DFT results

r2SCAN meta-GGA gives Cs3BiV2O8 (01-12) (space group P-3m1, no. 164) a surface energy γ of 0.30 J/m². r2SCAN meta-GGA predicts that Ag4CrSn3Te8 (10-11) (space group R-3m, no. 166) has a surface energy γ of 0.34 J/m². r2SCAN meta-GGA gives the (100) surface of K4Nb4B7AsO24 (space group P1) a surface energy γ of 0.35 J/m². r2SCAN meta-GGA gives luzonite Ga3AlAs4 (1 0 0) (space group P-43m, no. 215) a surface energy γ of 0.96 J/m². r2SCAN+rVV10 gives PtTe5 (1 0 0) (space group P2/m, no. 10) a surface energy γ of 0.40 J/m². DFT (PBEsol) predicts that Ti2ZnAl (0 0 1) (space group P4/mmm, no. 123) has a surface energy γ of 2.03 J/m². r2SCAN+rVV10 predicts that Li3AgZn2In2Al2S10 (1 0 0) (space group P1, no. 1) has a surface energy γ of 0.69 J/m². r2SCAN meta-GGA predicts that TiReN3 (0 1 0) (space group Cmcm, no. 63) has a surface energy γ of 1.20 J/m². r2SCAN+rVV10 gives the (001) surface of BiInS3 (space group Pm) a surface energy γ of 0.16 J/m². r2SCAN+rVV10 predicts that Cs2TiTe3 (3 1 0) (space group Cmcm, no. 63) (remark: perhaps lowered by a distortion) has a surface energy γ of 0.28 J/m². r2SCAN meta-GGA predicts that P4O6 (1 0 0) (space group Cmcm, no. 63) has a surface energy γ of 0.02 J/m². r2SCAN meta-GGA gives half-Heusler HfNiSn (1 1 0) (space group F-43m, no. 216) (non-spin-polarized) a surface energy γ of 2.11 J/m². r2SCAN meta-GGA predicts that TmZrGa4 (1 1 8) (space group I-4m2, no. 119) has a surface energy γ of 1.10 J/m². r2SCAN meta-GGA predicts that beta′-YMg7 (0 1 0) has a surface energy γ of 0.63 J/m². r2SCAN+rVV10 predicts that the (113) surface of Na2LiBa4AgTe4F4 (space group P-4m2) has a surface energy γ of 0.52 J/m². r2SCAN meta-GGA gives Cu24Al7Pb (1 1 0) (space group Fm-3m, no. 225) a surface energy γ of 1.41 J/m². r2SCAN+rVV10 gives AgCu9Be5Si5Te20 (1 1 1) (space group I-4, no. 82) (remark: may be polar) a surface energy γ of 0.61 J/m². r2SCAN meta-GGA predicts that Be8Ge8BiP15 (1 -1 4) (space group P1, no. 1) has a surface energy γ of 0.99 J/m². r2SCAN meta-GGA predicts that NaBaHfSbO6 (1 0 0) (space group F-43m, no. 216) (remark: may be polar) has a surface energy γ of 1.29 J/m². r2SCAN meta-GGA predicts that the (110) surface of Ti16WRu15 (space group Fm-3m) has a surface energy γ of 2.86 J/m². r2SCAN+rVV10 predicts that the (11-20) surface of WMoSe2S2 (space group P3m1) has a surface energy γ of 2.01 J/m². r2SCAN meta-GGA predicts that the (101) surface of LiZr2N3 (space group Immm) has a surface energy γ of 1.45 J/m². r2SCAN meta-GGA predicts that the (116) surface of LiAu7 (space group I4/mmm) has a surface energy γ of 0.92 J/m². r2SCAN meta-GGA gives the (10-10) surface plane of Sr4Ga6O12(O2) (space group R3m, no. 160) a surface energy γ of 1.09 J/m². r2SCAN meta-GGA gives V3Ni9Cu2Zn2 (0 0 1) (space group P21/m, no. 11) a surface energy γ of 1.22 J/m². r2SCAN meta-GGA predicts that Sc4Hf3ZrFe16 (10-10) (space group R3m, no. 160) has a surface energy γ of 2.36 J/m². r2SCAN meta-GGA gives the (110) surface of Sc6Ni16Ge7 (space group Fm-3m) a surface energy γ of 1.76 J/m². r2SCAN meta-GGA predicts that Sm5NiBi2 (1 0 1) (space group I4/mcm, no. 140) has a surface energy γ of 0.80 J/m². r2SCAN meta-GGA gives Ti2SnN (10-10) (space group P63/mmc, no. 194) a surface energy γ of 1.22 J/m². r2SCAN meta-GGA predicts that the (102) surface of Tl4Sr3O5 (space group P21/m) has a surface energy γ of 0.16 J/m². r2SCAN meta-GGA gives Na (2 0 1) (space group P42/mnm, no. 136) a surface energy γ of 0.24 J/m². Experimentally, Na (bcc, Im-3m) has a mean surface energy of 0.273 J/m² (polycrystal, ultrasonic measurement). r2SCAN+rVV10 gives Pr3RhTe4 (1 3 -1) (space group Cc, no. 9) a surface energy γ of 0.83 J/m².